Simulation summary

1. orthorhombic NiFe$_2$ (100) (space group Pnma), 10.0 Å film: DFT-PBEsol electronic density of states near the Fermi level (within about 0.2 eV) 1.008 states/eV per atom, degree of spin polarisation around E$_F$ -43.81 %, largest single-site spin moment (m$_{max}$) 2.920 Bohr magnetons
2. rhombohedral CuNiF$_6$ (space group R$\bar{3}$): DFT-PBEsol electronic density of states near the Fermi level (within about 0.2 eV) 0.431 states/eV per atom, degree of spin polarisation around E$_F$ -99.70 %, Hill shear modulus 33.93 GPa, polycrystalline Young's modulus (Hill) 81.67 GPa, c$_{11}$ 77.16 GPa, c$_{12}$ 4.01 GPa
3. tetragonal Zn$_5$NbZr$_4$ (110) (space group P4/mmm), 9.5 Å film: DFT-HSE06 electronic density of states near the Fermi level (within about 0.2 eV) 0.574 states/eV per atom
4. WVS4 (space group Cm): r2SCAN+rVV10 electronic density of states near the Fermi level (within about 0.2 eV) 0.429 states/eV per atom